DFT results

PBEsol+SOC + Landauer transport gives Ag at the Σ3 (112)[1-10] twin (coherent, symmetric tilt) in bcc W (dopant on W site, 1.36 dopant atoms/nm²) (remark: the same calculation in r2SCAN missed its lab check on pure metals' clean boundaries; the functionals differ widely on the added resistance; may not be converged) a Δγ_GB (specific resistance change from the clean GB) of 0.090 fΩ m², a specific resistance of 1.28 fΩ m², a ⟨R⟩, average electron reflection probability of 50.0 % and an areal Landauer conductance of 0.3912 ×10¹⁵ S/m².
PBEsol+SOC + Landauer transport predicts that the C impurity in the coherent twin boundary (Σ3 [1-10](111) symmetric tilt) of FCC Ir (interstitially segregated, 5.21 solute atoms per square nanometre) (remark: the same calculation in r2SCAN missed its lab check on pure metals' clean boundaries; the solute hardly binds there; the solute's site lies off the boundary plane; may not be converged) has a Δγ_GB (specific resistance change from the clean GB) of 0.187 fΩ m², a specific resistance of 0.325 fΩ m², a ⟨R⟩, average electron reflection probability of 37.1 % and an areal Landauer conductance of 1.141 ×10¹⁵ S/m².